{"formula": "Sr₃Au₃Al₂", "sg": "Cmcm", "case": "(010) surface", "xc": "the study of adsorption in HSE06 (starting from r2SCAN's structures)", "energy of adsorption of COOH from the Heyd–Scuseria–Ernzerhof (HSE06) functional [eV]": -1.37, "HSE06-calculated ΔΔE_ads(COOH − HCOO) [eV]": 1.916, "energy of adsorption of HCOO from the Heyd–Scuseria–Ernzerhof (HSE06) functional [eV]": -3.29}
{"formula": "YAgTe₂", "sg": "P4̄2₁m", "case": "(101) surface", "xc": "r2SCAN+rVV10", "surface energy σ [J/m^2]": 0.61}
{"formula": "W₂Co₂₁B₆", "sg": "Fm3̄m", "xc": "r²SCAN", "lowest energy change on exchanging the positions of two dissimilar atoms [eV]": 1.09}
{"formula": "TlMo₆S₈", "sg": "R3̄", "xc": "r²SCAN", "remark": "the magnetic order is undecided", "largest atom-resolved magnetic moment [μB]": 0.10, "magnetisation μ0M [T]": 0.04, "absolute spin polarisation at the Fermi level [%]": 18, "energy gain of the FM state over the most stable alternative spin configuration [meV per magnetic atom]": 1}
{"formula": "SrLuCuSe₃", "sg": "Cmcm", "xc": "HSE", "computed energy band gap [eV]": 1.95}
{"formula": "ZrRhCu", "sg": "Cmcm", "case": "(130) surface", "xc": "r²SCAN", "surface energy σ [J/m^2]": 1.67}
{"formula": "Ca₂MnTaO₆", "sg": "P2₁/m", "xc": "r²SCAN", "B0 [GPa]": 160}
{"formula": "Ni₅Pt₂", "sg": "C2/m", "case": "V_Ni⁰ center", "xc": "r²SCAN", "change in total supercell magnetisation on introducing a vacancy [μB]": -0.47}
{"formula": "Sc5Ru", "sg": "C2/m", "case": "(001) surface", "xc": "r2SCAN+rVV10", "E_vac − EF [eV]": 3.31}
{"formula": "TiCo₄Ga₃", "sg": "I4/mmm", "xc": "r²SCAN", "formation enthalpy [eV per atom]": -0.34}
{"formula": "osmium disilicide", "sg": "Cmce", "measured": "formation enthalpy -24.6 kcal/mol (298 K)", "xc": "r2SCAN+rVV10", "formation enthalpy [eV per atom]": -0.48}
{"formula": "Cu₂GaAlS₄", "sg": "I4̄", "case": "Naᵢ center", "xc": "the study of a defect (r2SCAN, against HSE06's band edges, with one trapped carrier's self-interaction removed)", "defect formation energy E_f (EF at midgap, most favorable chemical potentials) [eV]": 2.66, "ΔEf of the interstitial (EF at mid-gap, μ of the pure element) [eV]": 0.86}
{"formula": "CoZr₁₅O₃₂", "sg": "P1", "xc": "r²SCAN", "largest atom-resolved magnetic moment [μB]": 3.01, "magnetisation μ0M [T]": 0.00, "energy gain of the FM state over the most stable alternative spin configuration [meV per magnetic atom]": -2}
{"formula": "Sm₂CuGe₂O₈", "sg": "Cm", "xc": "r²SCAN", "remark": "4f moments left out", "largest atom-resolved magnetic moment [μB]": 0.65, "magnetisation μ0M [T]": 0.00, "energy gain of the FM state over the most stable alternative spin configuration [meV per magnetic atom]": -4}
{"formula": "Al₂CTe", "sg": "I4̄2d", "xc": "r2SCAN+rVV10", "density ρ [g/cm³]": 4.33, "ΔE vs. competing phases [meV/atom]": 89, "cohesive energy [eV per atom]": 4.69}
{"formula": "Ca₂HgZnS₄", "sg": "I4̄2m", "xc": "r²SCAN", "formation enthalpy [eV per atom]": -1.32}
{"formula": "Y₂Zn₁₅Al₂", "sg": "R3̄m", "case": "(0001) surface", "xc": "r²SCAN", "r²SCAN adsorption energy E_ads of molecularly adsorbed N₂ [eV]": -0.47}
{"formula": "Nb3B4", "sg": "Immm", "case": "(001) surface", "measured": "Nb3B4 (Immm): work function 3.88 eV (extrapolated to 0 K from linear high-temperature dependence)", "xc": "r²SCAN", "E_vac − EF [eV]": 3.94}
{"formula": "SrCa7Ce8Re8H48", "sg": "F-43m", "xc": "r²SCAN", "remark": "the magnetic order is undecided", "largest atom-resolved magnetic moment [μB]": 0.96, "magnetisation μ0M [T]": 0.12, "energy gain of the FM state over the most stable alternative spin configuration [meV per magnetic atom]": 0.0}
{"formula": "Sr₆Sb₃O₂", "sg": "I4/mmm", "xc": "r2SCAN+rVV10", "shear modulus [GPa]": 21, "Young modulus [GPa]": 54}
{"formula": "LiAcN", "sg": "P4/nmm", "xc": "r²SCAN", "B0 [GPa]": 49}
{"formula": "copper magnesium tin sulfide", "sg": "I4̄2m", "case": "V_Cu⁰ center", "xc": "r²SCAN", "change in total supercell magnetisation on introducing a vacancy [μB]": 0.00}
{"formula": "Fe2ReAl", "sg": "P4/mmm", "xc": "r²SCAN", "shear modulus [GPa]": 101, "Young modulus [GPa]": 257}
{"formula": "Ba₃HgIn", "sg": "Pmc2₁", "xc": "r2SCAN+rVV10", "⟨γ⟩_Wulff [J/m^2]": 0.51, "area fraction of the dominant facet family in the Wulff shape [%]": 24, "flatness of the equilibrium crystal shape": 1, "particle elongation (Gibbs–Wulff construction)": 1.01, "ECS sphericity": 0.96, "5 nm particle formation energy [eV per atom]": -0.267}
{"formula": "brizziite (sodium antimonate)", "xc": "HSE", "formation enthalpy [eV per atom]": -1.64}
{"formula": "Mg₃HgTe₄", "sg": "R3m", "xc": "a fit to the RPA's screening (on r2SCAN's bands)", "reciprocal screening length [Å⁻¹]": 1.09}
{"formula": "CoNiSi₃", "sg": "P6₃mc", "xc": "r²SCAN", "net spin moment [μB/atom]": 0.00}
{"formula": "MnP-type PdGe", "sg": "Pnma", "xc": "GGA-PBEsol", "net spin moment [μB/atom]": 0.00}
{"formula": "Ca₆GaN₅", "sg": "P6₃/mcm", "xc": "r2SCAN+rVV10", "density ρ [g/cm³]": 3.07, "ΔE vs. competing phases [meV/atom]": -14, "cohesive energy [eV per atom]": 4.38}
{"formula": "Zr4Al2S", "sg": "C2/m", "xc": "r²SCAN", "formation enthalpy [eV per atom]": -0.83}
{"formula": "CaMgP₂Se₆", "sg": "R3", "xc": "HSE06+D3", "mean atomic volume [Å³ per atom]": 23.9}
{"formula": "TaNbW", "sg": "Fmm2", "case": "(001) surface", "xc": "r²SCAN", "remark": "on the Ta side of (001), with the saddle 0.49 eV below the gas", "activation barrier Ea for dissociative adsorption of H₂O(g) calculated with the r2SCAN functional [eV]": 0.00}